PBE run on Mg2PtCuIn2 in C2 finished: decomposition energy (negative if stable) = 16 meV per atom
r2SCAN run on tetragonal IrSc2O6 in No. 136 finished: decomposition energy (negative if stable) = 47 meV per atom
r2SCAN run on rhombohedral In5Ag15Gd4 in No. 160 finished: decomposition energy (negative if stable) = 43 meV per atom, electronic density of states at the Fermi level N(EF) = 0.25 per eV per atom
r2SCAN run on monoclinic Be4Rh5Ge in No. 12 finished: decomposition energy (negative if stable) = 1 meV per atom, electronic density of states at the Fermi level N(EF) = 0.25 per eV per atom
r²SCAN+rVV10 run on tetragonal TeO2 in No. 113 finished: decomposition energy (negative if stable) = 27 meV per atom
r2SCAN run on orthorhombic OsCr3O8 in No. 47 finished: decomposition energy (negative if stable) = 46 meV per atom
r²SCAN+U run on Na3Co2O5 in P-1 finished: decomposition energy (negative if stable) = 46 meV per atom
r2SCAN run on rhombohedral Pb2Cs5F9 in No. 155 finished: decomposition energy (negative if stable) = 23 meV per atom
r2SCAN run on tetragonal Li4K2Te3 in No. 139 finished: decomposition energy (negative if stable) = 6 meV per atom
r2SCAN run on hexagonal BiCo2Te in No. 187 finished: decomposition energy (negative if stable) = 215 meV per atom, electronic density of states at the Fermi level N(EF) = 0.50 per eV per atom
r2SCAN run on monoclinic Fe4Cu2Tl4O9 in No. 5 finished: decomposition energy (negative if stable) = 25 meV per atom
r2SCAN run on Pb7Th3Si6O25 in P3 finished: decomposition energy (negative if stable) = 46 meV per atom
r²SCAN+U run on rhombohedral V3NbO6 in No. 146 finished: decomposition energy (negative if stable) = -36 meV per atom
r2SCAN run on monoclinic OsAsTe in No. 14 finished: decomposition energy (negative if stable) = 60 meV per atom, cohesion energy = 4.63 eV atom⁻¹
r²SCAN+rVV10 run on PbZrF8 in Pc finished: decomposition energy (negative if stable) = 11 meV per atom
r²SCAN+U run on trigonal VAlLiF6 in No. 163 finished: decomposition energy (negative if stable) = 37 meV per atom
r²SCAN+U run on orthorhombic CoKCsO3 in No. 40 finished: decomposition energy (negative if stable) = 28 meV per atom
PBE run on cubic ReO3 in No. 221 finished: decomposition energy (negative if stable) = -126 meV per atom, cohesion energy = 5.97 eV atom⁻¹
r²SCAN+rVV10 run on Mn2CoH5Se in I4mm finished: decomposition energy (negative if stable) = 23 meV per atom
r2SCAN run on tetragonal Al2Rh in No. 139 finished: decomposition energy (negative if stable) = 43 meV per atom, electronic density of states at the Fermi level N(EF) = 0.26 per eV per atom
r2SCAN run on orthorhombic NaB2CN in No. 51 finished: decomposition energy (negative if stable) = 30 meV per atom
r²SCAN+rVV10 run on monoclinic La2ICl2 in No. 12 finished: decomposition energy (negative if stable) = 38 meV per atom
PBE run on Sc3AlO in Pm-3m finished: decomposition energy (negative if stable) = -64 meV per atom
r²SCAN+rVV10 run on monoclinic Co2Ta3B3Te in No. 12 finished: decomposition energy (negative if stable) = 119 meV per atom, cohesion energy = 6.80 eV atom⁻¹, electronic density of states at the Fermi level N(EF) = 0.36 per eV per atom